Fe3AlO6 in R3 by DFT-r2SCAN → maximum local magnetic moment 3.80 μ_B, μ_0M 0.60 T, energy gain of the FM state over the most stable alternative spin configuration -262 meV per magnetic atom